First-principles data

| formula | symmetry | functional | plasmonic quality −ε1/ε2 at 532 nm | reflectance at 532 nm [%] | transmittance of daylight through a film 10 nm thick [%] | contrast of the reflectance between polarisations at 532 nm [points] |
|---|---|---|---|---|---|---|
| Al2Sr3Ge4 | #12 | r²SCAN | 0.00 | 49 | 21 | 6 |